Computed values

RbInO2 (R-3m), -1.5% uniaxial strain along [0001]; r2SCAN+rVV10; volume per atom 15.3 A^3/atom
monoclinic InSe (indium monoselenide) (C2/m), (100) biaxial strain, ε∥ = +1.5%, ε⊥ = 0; rVV10 (remark: doubtful: it relaxed to a cell whose proportions differ from the given one's by over 8%); calculated minimum direct band gap 0.898 eV; vs experimental value: unstrained InSe (hexagonal layered): smallest direct gap 1.4 eV
triclinic Li₂InAlSeS₃ (P1), biaxially strained by +1.6% in the (001) plane; HSE06; min. optical phonon freq. at Γ (imag. as negative) 92.10 cm^-1
trigonal vanadium rhenium tungsten phosphide (V₃Re₂WP₆) (P-31m); r2SCAN; calculated band gap Eg 0.00 eV
ScTiB4 (P6/mmm), 1 + 1 superlattice; sX-LDA; DOS within ~0.4 eV of EF 0.211 states/eV per atom
tetragonal intermetallic Sr₂CaAl₃ (P4/mmm); BLYP; formation energy -0.35 eV/atom
monoclinic yttrium niobium sulfide (YNbS₄) (P2/c); r2SCAN (remark: doubtful); directional harmonic mean hole mass ⟨1/mh*⟩⁻¹ 0.488 m₀
triclinic Ca₂SiGe₃O₁₀ (P-1); HISS (remark: doubtful: it includes the strain energy of another functional's geometry); mixing energy relative to CaGe₂O₅ and CaSi₂O₅ in the C2/c structure 26.71 meV atom⁻¹
orthorhombic Na₂GeBr₂Cl₂ (Cmmm), under uniaxial strain of +2% in the [010] direction; PBEsol (remark: without LO-TO splitting); highest Γ-point phonon frequency 210 cm^-1
hexagonal magnesium lanthanum copper phosphide (Mg₂LaCuP₃) (P6₃/mmc); PET-MAD-S 1.6 (machine-learned potential); formation energy -0.83 eV/atom
trigonal ordered GeTe₀.₂₅Se₁.₇₅ (P3m1); LDA; volume per atom 22.5 A^3/atom
monoclinic AgIn₂NiBiSb (C2), P = 4 GPa; r2SCAN; a 5.544 Å; b-axis lattice constant 9.716 Å; c 5.368 Å; ρ_calc 9.616 g/cc; mean nearest-neighbor separation 2.823 Å; min. In–1NN distance 2.865 Å